Simulation summary

| Crystal | Space group | Case | Method | Result |
|---|---|---|---|---|
| RbPuTe4 | P4/nbm | - | r2SCAN+rVV10 | m*_DOS (electrons) 5.8 m0; Nc at room temperature 3.5e+20 cm^-3; E(next same-spin CB) − E(lowest CB) 0.00 eV; effective mass of a hole (m*h) 5.8 m0; hole density-of-states effective mass 7.7 m0; effective density of states at the valence band edge at room temperature 5.4e+20 cm^-3 |
| langbeinite-type Rb2Mn2S3O12 | - | - | r2SCAN+U | paramagnetic Curie temperature θp -19 K |
| ReInBa2O6 | Fm-3m, cubic | - | HSE06 | calculated E_gap 0.98 eV |
| Cd2AuAg | Fm-3m, cubic | - | r2SCAN | reflectance at 450 nm 67 %; reflectance at 550 nm 63 %; reflectance at 633 nm 61 %; reflectance at 650 nm 63 % |
| In2BiTe | R-3m | - | r2SCAN+rVV10 | mean atomic volume 29.8 A^3/atom |
| Ba3Nb4O12 | Im-3m | - | r2SCAN | reflectance at 450 nm 9 %; reflectance at 550 nm 4 %; reflectance at 633 nm 0.0 %; reflectance at 650 nm 1 % |
| GaMg3Ca2 | Cm, monoclinic | - | r2SCAN | calculated E_gap 0.00 eV |
| La3AsS6 | Cmc2_1, orthorhombic | - | r2SCAN+rVV10 | n(S 3p) per atom summed over filled states 4.7; occupied S 3p band center relative to the valence band maximum -2.04 eV |
| monoclinic CuNb2O6 | P21/c | - | r2SCAN | elastic constant C46 6.5 GPa |
| Ni9Zn2O13 | C2/m, monoclinic | - | r2SCAN+U | formation energy per atom -1.14 eV atom⁻¹ |
| KCe2Cl6 | C2/c | - | r2SCAN+U | mean atomic volume 33.3 A^3/atom |
| Ga2Rh4Mg5 | P-1, triclinic | - | r2SCAN | imaginary part of the dielectric constant due to interband transitions at 0.5 eV 32; imaginary part of the dielectric constant due to interband transitions at 0.75 eV 24; imaginary part of the dielectric constant due to interband transitions at 1 eV 23; imaginary part of the dielectric constant due to interband transitions at 1.25 eV 22; imaginary part of the dielectric constant due to interband transitions at 1.5 eV 21; imaginary part of the dielectric constant due to interband transitions at 2 eV 17 |
| Y2Cu2Al3 | C2/m | - | r2SCAN | partial DOS of Y 4d states at EF per eV and Y atom 0.71; partial DOS of Cu 3d states at EF per eV and Cu atom 0.083; partial DOS of Al 3p states at EF per eV and Al atom 0.30 |
| GaTaZr | P4/nmm, tetragonal | - | r2SCAN | mean atomic volume 19.0 A^3/atom |
| V4C2P | Cmcm, orthorhombic | - | r2SCAN | partial DOS of V 3d states at EF per eV and V atom 0.98; partial DOS of C 2p states at EF per eV and C atom 0.079; partial DOS of P 3p states at EF per eV and P atom 0.086 |
| Ni2BaP2 | Fddd, orthorhombic | - | r2SCAN | mean Ba Bader volume 24.5 Å^3; mean Ni Bader volume 13.0 Å^3; mean P Bader volume 19.9 Å^3 |
| YbBr2 | Pbcn, orthorhombic | - | r2SCAN+rVV10 | band gap pressure coefficient 97.4 meV/GPa; calculated band-gap deformation potential dE_g/d ln V -2.92 eV; calculated change in the smallest direct energy gap per unit volumetric strain -2.92 eV; modulus of hydrostatic compression 30.0 GPa |
| GaIn4Ag8 | Pmm2, orthorhombic | - | r2SCAN | n(Ag 4d) per atom summed over filled states 9.8; Ag 4d-band center vs. EF (occupied states) -5.17 eV; n(In 5s) per atom summed over filled states 1.4; In 5s-band center vs. EF (occupied states) -5.36 eV; n(In 5p) per atom summed over filled states 2.2; In 5p-band center vs. EF (occupied states) -3.41 eV |
| AlRb3F7 | P4/mbm, tetragonal | - | r2SCAN | mean atomic volume 16.8 A^3/atom |
| Fe2ScB6 | Immm, orthorhombic | - | r2SCAN | zz component of the Sc electric-field-gradient tensor in its principal axis system 2.07 ×10²¹ V/m²; EFG asymmetry parameter η at the Sc site 0.96; absolute value of the nuclear quadrupole coupling constant of scandium 11.0 MHz; highest NQR transition frequency for Sc 2.12 MHz; zz component of the Fe electric-field-gradient tensor in its principal axis system -4.80 ×10²¹ V/m²; EFG asymmetry parameter η at the Fe site 0.48 |
| SmDyS2I2 | Pmm2 | - | r2SCAN+rVV10 | in-plane effective electron mass m*e,∥ 0.78 m0; m*_DOS (electrons) 1.2 m0; Nc at room temperature 3.4e+19 cm^-3; energy of the next conduction band above the lowest one 0.10 eV; effective mass of a hole (m*h) 1.1 m0; hole eff. mass (in-plane) 1.3 m0 |
| AgSbP2S6 | P-1, triclinic | - | HSE06 | calculated Eg^dir 2.15 eV; calculated energy gap including spin-orbit interaction 1.92 eV; calculated lowest direct bandgap including spin-orbit interaction 2.12 eV |
| Co2Ti3SbP6O24 | P1, triclinic | 121Sb Mössbauer spectrum | r2SCAN | Sb IS vs. InSb -10.24 mm/s; e²qQ for Sb 0.87 mm/s; zz component of the Sb electric-field-gradient tensor in its principal axis system -1.98 ×10²¹ V/m²; EFG asymmetry parameter η at the Sb site 0.73 |
| Ag3Bi3NpS8 | R-3m | - | HSE06 | calculated Eg^dir 1.68 eV |
| YMg2Zn2 | I4/mmm | - | r2SCAN | 400–700 nm absorption cross section per volume of a sphere in water in the small-particle limit 23 μm²/μm³; 700–1350 nm absorption cross section per volume of a sphere in water in the small-particle limit 5.1 μm²/μm³ |
| Ni9ScLa2 | R-3m, rhombohedral | - | r2SCAN | n(La 5d) per atom summed over filled states 2.7; La 5d-band center vs. EF (occupied states) -2.82 eV; n(La 4f) per atom summed over filled states 0.3; La 4f-band center vs. EF (occupied states) -1.92 eV; n(Sc 3d) per atom summed over filled states 1.8; Sc 3d-band center vs. EF (occupied states) -2.51 eV |
| In2Zr2Mg | P4/mbm, tetragonal | - | r2SCAN | average Bader charge of Mg 1.41 e; average Bader charge of Zr 1.14 e; average Bader charge of In -1.84 e |
| Nb2V3Ga | R-3m | - | r2SCAN | elastic constant C11 261 GPa; elastic constant C12 164 GPa; elastic constant C13 121 GPa; elastic constant C33 338 GPa; elastic constant C44 82.0 GPa; elastic constant C14 6.0 GPa |
| GaHF4 | C2/c, monoclinic | - | HSE06 | calculated E_gap 8.17 eV |
| Rh7Sn3B2 | Cmmm | - | r2SCAN | imaginary part of the dielectric constant due to interband transitions at 3 eV 11; imaginary part of the dielectric constant due to interband transitions at 5 eV 11 |
| PbLiClF2 | Cmcm, orthorhombic | - | r2SCAN shifted to the HSE06 gap | photon energy at which the direct absorption coefficient reaches 1 μm⁻¹ 5.74 eV; calculated energy difference ΔE (absorption onset minus band gap) 0.32 eV; photon energy at which the direct absorption coefficient reaches 10 μm⁻¹ 5.85 eV; optical absorption coefficient for vertical transitions at a wavelength of 589 nm 0.00 per μm; ideal solar cell efficiency for a 0.5 μm thick absorber with direct absorption only 0.0 % |
| TiU3K4S8 | R-3m, rhombohedral | - | r2SCAN+rVV10 | Ti 3d-band center vs. EF (occupied states) -1.93 eV; n(S 3p) per atom summed over filled states 4.7; S 3p-band center vs. EF (occupied states) -3.92 eV |